At the PBEsol level, the (001) surface of orthorhombic AgTaS3 [Pnma] (6.1 Å thick film) shows a mean distance to the nearest neighbour of 2.351 Å, a distance between the film's outermost nuclei of 4.148 Å and a shortest distance between two atoms of 2.237 Å.
According to PBE, the (11-20) surface of trigonal HgZnTe2 [P3m1] (4.5 Å thick film) has a mean distance to the nearest neighbour of 2.646 Å, a distance between the film's outermost nuclei of 2.935 Å and a shortest distance between two atoms of 2.599 Å.
According to PBEsol, the (11-20) surface of trigonal Pb2STe [P3m1] (4.3 Å thick film) has a mean distance to the nearest neighbour of 2.783 Å, a distance between the film's outermost nuclei of 2.471 Å and a shortest distance between two atoms of 2.701 Å.
According to PBEsol, the (11-20) surface of Pb4SnSe4Te [R3m] (8.7 Å film) has a mean distance to the nearest neighbour of 2.848 Å, a distance between the film's outermost nuclei of 6.850 Å and a shortest distance between two atoms of 2.755 Å.
At the PBE level, the (010) surface of orthorhombic Cd2HgSeTe2 [Imm2] (6.9 Å thick film) shows a mean distance to the nearest neighbour of 2.742 Å, a distance between the film's outermost nuclei of 5.074 Å and a shortest distance between two atoms of 2.654 Å.
At the PBE+D3(BJ) level, a two-dimensional crystal of rhombohedral Zr2TiS3Se3 [R3] (2 layers thick) shows a mean distance to the nearest neighbour of 2.511 Å, a height between the outermost atoms of 8.874 Å and a mean spacing of the layers of 5.849 Å.
At the r2SCAN+D3(BJ) level, a sheet of 4H-SnS2 [P63mc] (3 layers) shows a mean distance to the nearest neighbour of 2.569 Å, a height between the outermost atoms of 14.89 Å and a mean spacing of the layers of 5.981 Å.
At the PBEsol level, the (110) surface of tetragonal TaRuNiAl [P4mm] (6.3 Å thick film) shows a mean distance to the nearest neighbour of 2.523 Å, a distance between the film's outermost nuclei of 4.410 Å and a shortest distance between two atoms of 2.423 Å.
According to PBEsol, the (11-20) surface of trigonal MgCdSSe [P3m1] (12.5 Å thick film) has a mean distance to the nearest neighbour of 2.468 Å, a distance between the film's outermost nuclei of 10.89 Å and a shortest distance between two atoms of 2.369 Å.
At the PBE level, the (010) surface of Zr3TiN2 [Amm2] (15.4 Å film) shows a mean distance to the nearest neighbour of 2.183 Å, a distance between the film's outermost nuclei of 14.33 Å and a shortest distance between two atoms of 2.095 Å.
According to PBEsol, the (11-20) surface of rhombohedral CdPbSSe [R3m] (6.1 Å thick film) has a mean distance to the nearest neighbour of 2.602 Å, a distance between the film's outermost nuclei of 4.867 Å and a shortest distance between two atoms of 2.487 Å.
According to PBE, the (11-20) surface of PbCdTe2 [R-3m] (4.5 Å film) has a mean distance to the nearest neighbour of 2.870 Å, a distance between the film's outermost nuclei of 2.500 Å and a shortest distance between two atoms of 2.821 Å.
At the PBE level, the (11-20) surface of KBiO3 [R-3c] (12.1 Å film) shows a mean distance to the nearest neighbour of 2.211 Å, a distance between the film's outermost nuclei of 11.69 Å and a shortest distance between two atoms of 1.995 Å.
At the PBEsol level, the (110) surface of orthorhombic AuIn4 [Ccce] (8.3 Å thick film) shows a mean distance to the nearest neighbour of 2.769 Å, a distance between the film's outermost nuclei of 7.189 Å and a shortest distance between two atoms of 2.745 Å.
According to PBEsol, the (100) surface of tetragonal Nb4N3 (8.7 Å thick film) has a mean distance to the nearest neighbour of 2.119 Å, a distance between the film's outermost nuclei of 6.975 Å and a shortest distance between two atoms of 2.056 Å.
At the PBEsol level, the (11-20) surface of hexagonal titanium aluminide (TiAl) [P-6m2] (4.3 Å thick film) shows a mean distance to the nearest neighbour of 2.701 Å, a distance between the film's outermost nuclei of 2.744 Å and a shortest distance between two atoms of 2.608 Å.
At the PBE level, the (100) surface of orthorhombic SnGe [Fmmm] (11.0 Å thick film) shows a mean distance to the nearest neighbour of 2.748 Å, a distance between the film's outermost nuclei of 8.642 Å and a shortest distance between two atoms of 2.596 Å.
At the PBE level, a (100) film of TiMoSi2 (about 8 Å thick (on the ordered crystal's own axes), with Zr for the outermost Ti) shows a mean distance to the nearest neighbour of 2.469 Å, a height between the outermost atoms of 6.149 Å and a distance from a replaced site to the nearest atom of the rest of the film of 2.629 Å.
According to PBEsol, the (100) surface of monoclinic TiTa2Nb2N5 [C2/m] (3.5 Å thick film) has a mean distance to the nearest neighbour of 2.035 Å, a distance between the film's outermost nuclei of 2.873 Å and a shortest distance between two atoms of 1.996 Å.
At the PBEsol level, the (111) surface of cubic PtAg3 [Pm-3m] (4.6 Å thick film) shows a mean distance to the nearest neighbour of 2.757 Å, a distance between the film's outermost nuclei of 2.423 Å and a shortest distance between two atoms of 2.757 Å.
According to PBE, the (11-20) surface of trigonal LaBiS3 [P3m1] (9.2 Å thick film) has a mean distance to the nearest neighbour of 2.662 Å, a distance between the film's outermost nuclei of 8.090 Å and a shortest distance between two atoms of 2.496 Å.
At the PBEsol level, the (110) surface of tetragonal RuFe2Ni [P4/mmm] (6.3 Å thick film) shows a mean distance to the nearest neighbour of 2.430 Å, a distance between the film's outermost nuclei of 4.327 Å and a shortest distance between two atoms of 2.376 Å.
At the PBEsol level, the (101) surface of BeTa2 [I4/mcm] (3.8 Å film) shows a mean distance to the nearest neighbour of 2.417 Å, a distance between the film's outermost nuclei of 2.132 Å and a shortest distance between two atoms of 2.272 Å.
At the PBE level, the (001) surface of rock-salt SiC [Fm-3m] (12.2 Å film) shows a mean distance to the nearest neighbour of 2.021 Å, a distance between the film's outermost nuclei of 10.23 Å and a shortest distance between two atoms of 2.011 Å.